Simulation summary

Compound	System	Method	Remark	Difference of the Se 3d binding energy from that of gaseous H2Se (the solid's counted from the valence band maximum of monolayer WSe2, and the gas's from the vacuum level) [eV]
single-layer WSe$_2$ with an amorphous HfO$_2$ overlayer	mean line of the regular Se atoms inside the monolayer WSe2 in a stack	r2SCAN ΔSCF on HSE06+D3(BJ) geometries	one small model of the interface	-8.36
h-BN on monolayer WSe2	mean line of the regular Se atoms inside the monolayer WSe2 in a stack	PBEsol ΔSCF on HSE06+D3(BJ) geometries	one small model of the interface	-8.06